First-principles data

crystal & space group & theory & shear elastic modulus [GPa] & modulus of elasticity [GPa] \\
\hline
Ni₂CuB₂ & P-3m1 & DFT-r2SCAN & 65 & 173 \\
marcasite-type RuSb2 & Pnnm & r2SCAN+rVV10 & 90 & 220 \\